DFT results

With HSE06, we obtain for Cd4HgS4Te (Cm) (-0.8% biaxial strain in the (001) plane) a calculated smallest direct gap of 0.992 eV, an energy relative to the unstrained structure of 0.837 meV per atom and a mean in-plane stress σ∥ (positive = tensile) of -0.515 GPa. Calculations on Ti2Ru7 (Fmmm, #69) (uniaxially strained by +1.5% along [001]) with r2SCAN yield a longest center-to-vertex distance in the Ti coordination polyhedron of 3.229 Å and a ⟨ε⊥⟩ of -0.503 %. Calculations on NbAu3 (Pmmn) with vdW-DF2 yield a density of states within about 0.2 eV of the Fermi energy of 0.514 states/eV per atom. With r2SCAN, we obtain for Sr2Au2Bi (Immm, #71) a formation energy from the elements of -0.83 eV per atom. Calculations on Sn3Mg2Se2Te3 (Immm, #71) (+0.75% biaxial strain parallel to (001)) with HSE06 yield a calculated smallest direct gap of 0.781 eV, an energy relative to the unstrained structure of 0.943 meV per atom and a mean in-plane stress σ∥ (positive = tensile) of 0.724 GPa. Calculations on Ti3C2O (C2/m) with r²SCAN+D3(BJ)-ATM yield a formation energy from the elements of -1.73 eV per atom. Calculations on GaAlSe3 (Cmc21) (+1% uniaxial strain along [001]) with PET-OMat-S+D3(BJ) (machine-learned potential) yield a volume of 23.4 Å³/atom. With BLYP, we obtain for YInPb2O7 (Imma, #74) (remark: doubtful: it includes the strain energy of another functional's geometry) a formation energy from the elements of -1.52 eV per atom. Calculations on PbSnSe3 (P4/mbm, #127) with vdW-DF3-opt2 yield a density of states within about 0.2 eV of the Fermi energy of 0.393 states/eV per atom. Calculations on CaK2I4 (C2/m) (on the lattice of CaTl2I4) with PBEsol (remark: doubtful) yield an electron band mass of 0.70 mₑ. Calculations on Al8P5Sb3 (Amm2, #38) with PBEsol yield a volume of 23.4 Å³/atom. Calculations on In4Ga2Se5S (P3m1, #156) (uniaxially strained by -2.4% along [1-100]) with r²SCAN+D3(BJ) yield a volume of 27.0 Å³/atom. Calculations on CuAl (Pm-3m, #221) with r2SCAN yield a density of states within about 0.2 eV of the Fermi energy of 0.287 states/eV per atom and an average Fermi velocity of 9.051 10⁵ m/s. With HSEsol, we obtain for C7H3F2P (P2_1/m, #11) a calculated electronic band gap of 3.36 eV. With r2SCAN, we obtain for Y3Au2Pd3 (P-62m) a density of states within about 0.2 eV of the Fermi energy of 0.392 states/eV per atom. Calculations on C8O4S2 (Pnnm, #58) (lattice fixed to that of C8O4Se2) with r²SCAN+D3(BJ) (remark: doubtful) yield an electron band mass of 2.94 mₑ.